Computed values

We ran r2SCAN on LaMn₄In₈ intermetallic [I4/mmm] and found that its DOS near EF (about ±0.4 eV) is 0.507 states/eV per atom, its electron spin polarization in an energy window around EF is -41.69 % and its max. atomic spin moment ms is 3.620 Bohr magnetons.